Calculated properties

GaHg2AgTe4 (I-42m), Te-site Sb, substitution level 1/16
functional: r2SCAN
substitution energy: 1.0 eV

Mn3SiC (I4/mcm)
functional: r2SCAN
remark: doubtful
atomic volume: 11 A^3/atom

Mo2Nb2S3Se5 (Cm), Se-site P (site 1 of 5), substitution level 1/15
functional: rVV10
substitution energy: 1.2 eV

AlGaMg3N4 (Cc), neutral Al-on-Mg antisite defect (site 3 of 3), 36 atoms per supercell, pure elements as reference
functional: PBEsol
formation energy E_f: 1.6 eV